DFT results

[BEEF-vdW] Mg4ZnIn5 (space group P4/mmm, No. 123) (remark: doubtful): density of states within about 0.2 eV of the Fermi energy = 0.374 states/eV per atom
[HSE06] Sc3SiSe2 (space group Immm, No. 71), (0 1 0) surface plane, film 10.8 angstroms in thickness: density of states within about 0.2 eV of the Fermi energy = 0.239 states/eV per atom
[r2SCAN+SOC] Ag2CuAl2 (space group Imm2, No. 44), (0 1 0) surface plane, film 3.8 angstroms in thickness (remark: doubtful): density of states within about 0.2 eV of the Fermi energy = 0.331 states/eV per atom
[rev-vdW-DF2] RhPt (space group I41/amd, No. 141), (1 1 0) surface plane, film 8.2 angstroms in thickness: density of states within about 0.2 eV of the Fermi energy = 1.979 states/eV per atom
[HSE06] RhPt2Ni2Al5, (110)-cut slab, approximately 8 Å thick, indexed in the ordered unit cell, with Co on the outermost Pt sites: density of states within about 0.2 eV of the Fermi energy = 0.248 states/eV per atom, spin polarization around the Fermi energy = 7.21 %, largest local spin magnetic moment μ_spin = 1.716 μ_B
[HSE06] PtAg, (110) film, about 8 Å thick ({100} on the underlying cubic axes), with Cd for the outermost Ag (remark: doubtful): density of states within about 0.2 eV of the Fermi energy = 0.388 states/eV per atom
[HISS] Ti2Au2C (space group R-3m, No. 166), (10-11) surface plane, film 10.5 angstroms in thickness: density of states within about 0.2 eV of the Fermi energy = 0.389 states/eV per atom
[r2SCAN] W5Mo (space group C2/m, No. 12): density of states within about 0.2 eV of the Fermi energy = 0.435 states/eV per atom
[WC] Rh2Pd (space group P-3m1): density of states within about 0.2 eV of the Fermi energy = 1.661 states/eV per atom, Fermi velocity averaged over the Fermi surface = 3.563 10⁵ m/s
[PBEsol] Sc3RhGaAl2Sn2 (space group Amm2, No. 38): density of states within about 0.2 eV of the Fermi energy = 0.328 states/eV per atom, isotropic shear modulus μ (Hill approximation) = 58.69 GPa, VRH-averaged elastic modulus E = 145.7 GPa, Voigt-Reuss-Hill Poisson ratio ν_VRH = 0.241, speed of sound (longitudinal, polycrystalline) = 5.439 km/s, speed of sound (shear waves, polycrystal) = 3.176 km/s
[HSE06] TiNb2Ge6 (space group C222, No. 21): density of states within about 0.2 eV of the Fermi energy = 0.224 states/eV per atom
[r2SCAN+D4] LuLaO2 (space group R-3m, No. 166), (11-20) surface plane, film 5.1 angstroms in thickness: density of states within about 0.2 eV of the Fermi energy = 0.494 states/eV per atom
[SOGGA] Pd2NiTe6 (space group P-31m), (10-10) surface, 6.0 Å film: density of states within about 0.2 eV of the Fermi energy = 0.565 states/eV per atom
[WC] PtCu2Al (space group F-43m, No. 216), (1 1 0) surface plane, film 8.4 angstroms in thickness (remark: doubtful): density of states within about 0.2 eV of the Fermi energy = 0.294 states/eV per atom
[r2SCAN] Ti2InGa (space group P4/mmm): density of states within about 0.2 eV of the Fermi energy = 0.676 states/eV per atom, Fermi velocity averaged over the Fermi surface = 3.557 10⁵ m/s
[PBEsol] IrRh2Pt (space group P4/mmm, No. 123): density of states within about 0.2 eV of the Fermi energy = 1.063 states/eV per atom, Fermi velocity averaged over the Fermi surface = 4.787 10⁵ m/s, isotropic shear modulus μ (Hill approximation) = 168.9 GPa, VRH-averaged elastic modulus E = 429.8 GPa, elastic constant C11 = 585.9 GPa, elastic constant C12 = 148.5 GPa
[r2SCAN+SOC] V2Ir3Zn (space group P4/mmm, No. 123), (1 1 0) surface plane, film 7.9 angstroms in thickness: density of states within about 0.2 eV of the Fermi energy = 0.926 states/eV per atom
[optPBE-vdW] Ta6Fe7 (space group R-3m), (10-11) surface, 12.3 Å film: density of states within about 0.2 eV of the Fermi energy = 1.282 states/eV per atom, spin polarization around the Fermi energy = -14.92 %, largest local spin magnetic moment μ_spin = 2.450 μ_B
[PBEsol] Sr2Ag2In (space group C2/c, No. 15): density of states within about 0.2 eV of the Fermi energy = 0.618 states/eV per atom, isotropic shear modulus μ (Hill approximation) = 16.47 GPa, VRH-averaged elastic modulus E = 43.62 GPa, Voigt-Reuss-Hill Poisson ratio ν_VRH = 0.325, speed of sound (longitudinal, polycrystalline) = 3.208 km/s, speed of sound (shear waves, polycrystal) = 1.635 km/s
[r2SCAN] Pt4Cu3Al (space group C2/m, No. 12), (1 0 0) surface plane, film 5.9 angstroms in thickness: density of states within about 0.2 eV of the Fermi energy = 0.424 states/eV per atom
[HSE06] ScIrGa2 (space group Cmcm, No. 63), (1 1 0) surface plane, film 11.5 angstroms in thickness: density of states within about 0.2 eV of the Fermi energy = 0.391 states/eV per atom
[r2SCAN+D4] MgAu2Bi (space group P4/mmm): density of states within about 0.2 eV of the Fermi energy = 0.305 states/eV per atom, Fermi velocity averaged over the Fermi surface = 9.463 10⁵ m/s
[HISS] LaPtGe3 (space group P2/m) (remark: doubtful): density of states within about 0.2 eV of the Fermi energy = 0.244 states/eV per atom
[PBEsol] Ag8Sb (space group I4/mmm, No. 139), (1 0 0) surface plane, film 4.3 angstroms in thickness: density of states within about 0.2 eV of the Fermi energy = 0.372 states/eV per atom